Simulation summary

ordered Hf₀.₅Ti₀.₅Si₀.₅Ge₀.₅ [P2₁/m] by revTPSS => average DOS within approximately ±0.2 eV of the Fermi level 0.385 states/eV per atom